DFT results

With DD-PBE0 on HSE06 geometries, we obtain for C_O–H_i in monoclinic hafnium oxide (charge 0, spin 1/2, on the O site with 3 Hf at a mean 2.08 Å, about C1 symmetry, nucleus: C with 1 H at 1.10 Å and 3 Hf at 2.18 to 2.30 Å, part of the defect and with the most spin) (remark: this charge is never the stable one) an isotropic ¹³C hyperfine coupling constant of 48.6 MHz, a dipolar part of the ¹³C hyperfine interaction, (A∥ − A_iso)/2 of 63.6 MHz and a Voronoi spin population of the atom of 0.684 electrons.
Calculations on AlH3* + RhCl3* → AlH3Cl* + RhCl2* on RhAl(110) (Al/Rh termination) with harmonic transition-state theory on r2SCAN+rVV10//rev-vdW-DF2 (remark: the same calculation in rev-vdW-DF2 missed its lab check on barriers; no saddle, as the path falls straight to the products) yield a log10(kf/s⁻¹) at 200 °C, per site at unit coverages of 12.3, a log10(kf/s⁻¹) at 300 °C, per site at unit coverages of 12.4, a log10(kf/s⁻¹) at 400 °C, per site at unit coverages of 12.5 and a log10(k_rev/s⁻¹) at 300 °C, per site at unit coverages of 4.2.
With rev-vdW-DF2, we obtain for *CH2CH → *CH2 + *CH on the Al-terminated (100) facet of RuAl (remark: this method missed its lab check) an activation energy from the adsorbed reactant of 1.96 eV.
With ωB97M(2)//PBE0-D3(BJ), we obtain for the gas-phase reaction Sn(iPrCp)2 → Sn(iPrCp) + iPrCp (remark: not checked against measurements) an enthalpy of bond dissociation at 298 K of 283.8 kJ/mol.
Calculations on the Be + Tl system (two neutral atoms in free space) (b = 0 trajectory on the lowest electronic state found, as a function of relative translational energy) with scalar-relativistic PBE0 (remark: not checked against measurements) yield an apsis of the collision at 1000 eV of 0.4034 Å and an apsis of the collision at 3000 eV of 0.2578 Å.
Calculations on an O atom (bonded to 1 Ga and 2 Zn; 3.25 Å from the defect) at an O vacancy (charge +2; the missing O was bonded to 1 Ga and 2 Zn; nearest metals Ga at 1.9 Å, Zn at 2.9 Å, Ga at 2.9 Å, Zn at 3.0 Å and Zn at 3.1 Å) in amorphous ternary oxide containing gallium and zinc in a mole ratio of 2 to 1 with HSE06 on r2SCAN geometries (remark: such values missed their lab check; a learned potential made the glass) yield a NQCC C_Q for ¹⁷O of 3.95 MHz.
Calculations on wurtzite AlN with Be on 25% of the cation sites and Ge on 25% of the cation sites (stress-free, one quasi-random Al24Be12Ge12N48 cell) with r²SCAN yield a piezoelectrically stiffened longitudinal sound velocity along the c axis of 10.10 km s⁻¹.
Calculations on Cl_i in Mo5Si3 (pentamolybdenum trisilicide) in #140 with LAK + defect scattering theory (remark: not checked against measurements; a host atom left its site as it relaxed) yield a Tr(Δρ0)/(3c) (c → 0) of 74.7 μΩ cm per at.%.